DFT results

Q: What does revTPSS give for OsMoTa₂ in Fm3̄m (+1.5% biaxial strain parallel to (111))?
A: The density of states N(E) averaged over approximately E_F ± 0.2 eV is 0.269 states/eV per atom and the mean magnitude of the group velocity on the Fermi surface is 4.777 10⁵ m/s.

Task: estimate the DFT (PBEsol) result for PdFe₄Sc₅ in P4/mmm.
Answer: density of states N(E) averaged over approximately E_F ± 0.2 eV 0.995 states/eV per atom, spin polarisation of the electronic states near the Fermi level -58.76 % and largest atomic spin magnetic moment 1.413 μB

Task: estimate the r2SCAN meta-GGA result for TaTiCo2 in P4/mmm.
Answer: density of states N(E) averaged over approximately E_F ± 0.2 eV 1.312 states/eV per atom and mean magnitude of the group velocity on the Fermi surface 3.139 10⁵ m/s

Q: What does DFT (PBEsol) give for Mo₂VTiO₆ in R3 (-1% strain applied along the [0001] axis) (remark: doubtful)?
A: The density of states N(E) averaged over approximately E_F ± 0.2 eV is 0.503 states/eV per atom, the spin polarisation of the electronic states near the Fermi level is -42.39 %, the largest atomic spin magnetic moment is 1.087 μB, the strain energy E_s is 0.642 meV per atom and the uniaxial stress (tension positive) is -2.124 GPa.

Task: estimate the r2SCAN meta-GGA result for AgCo₂Zr₂ in Immm (remark: doubtful: the average over energy may be far from the value at the Fermi level itself, and can even change the other way).
Answer: density of states N(E) averaged over approximately E_F ± 0.2 eV 0.847 states/eV per atom

Task: estimate the rev-vdW-DF2 result for Zr₃S₄Te₂ in P3̄m1.
Answer: density of states N(E) averaged over approximately E_F ± 0.2 eV 0.273 states/eV per atom

Q: What does AM05 give for MnCaPH in P6₃mc (remark: not the ground state)?
A: The density of states N(E) averaged over approximately E_F ± 0.2 eV is 0.509 states/eV per atom, the spin polarisation of the electronic states near the Fermi level is 2.21 % and the largest atomic spin magnetic moment is 2.535 μB.

Q: What does r2SCAN meta-GGA give for Zr5Ge in P-62m?
A: The density of states N(E) averaged over approximately E_F ± 0.2 eV is 0.896 states/eV per atom.

Task: estimate the DFT (PBEsol) result for Nb in Im-3m (+1.6% biaxial strain in the (110) plane).
Answer: density of states N(E) averaged over approximately E_F ± 0.2 eV 1.514 states/eV per atom, mean magnitude of the group velocity on the Fermi surface 5.564 10⁵ m/s, strain energy E_s 3.059 meV per atom and average in-plane normal stress (+ tensile, − compressive) 1.458 GPa

Task: estimate the MS0 result for PdCo₂Ti₃Si₃ in Amm2.
Answer: density of states N(E) averaged over approximately E_F ± 0.2 eV 0.653 states/eV per atom

Task: estimate the r2SCAN meta-GGA result for MnBGe in P2₁/m.
Answer: density of states N(E) averaged over approximately E_F ± 0.2 eV 0.215 states/eV per atom

Task: estimate the r2SCAN+D3(BJ) result for BaGe2 in P-3m1.
Answer: density of states N(E) averaged over approximately E_F ± 0.2 eV 0.105 states/eV per atom